| formula | symmetry | theory | remark | result |
|---|---|---|---|---|
| RbMnCl3·2H2O | P-1 | r2SCAN+U | - | formation energy -1.5 eV/atom |
| CdI2-type CoI2 | - | HSE06 | - | calculated least direct gap 2.71 eV; calculated band gap with spin-orbit coupling 2.37 eV |
| Bi2Cu2O2TeS | P4mm | r²SCAN | - | mean Bader charge (Bi) 1.73 e; mean Bader charge (Cu) 0.37 e; mean Bader charge (O) -1.24 e; mean Bader charge (Te) -0.72 e; mean Bader charge (S) -1.02 e |
| ErSb | Pm-3m | r2SCAN+rVV10 | 4f levels left out | calculated band gap with spin-orbit coupling 0.00 eV |
| Na5CoO2Te | P4/mmm | r²SCAN | - | distance to the next valence band of its spin 0.00 eV |
| KLiTe | P4/nmm | HSE06 | - | calculated band gap 3.4 eV |
| RbIn2AcBr6 | R3 | r2SCAN+rVV10 | - | formation energy -1.6 eV/atom |
| Na2CeYTe4 | P2/m | r2SCAN+rVV10 | - | mean Bader basin volume (Na) 10.2 Å³; mean Bader basin volume (Ce) 22.5 Å³; mean Bader basin volume (Y) 16.7 Å³; mean Bader basin volume (Te) 49.8 Å³ |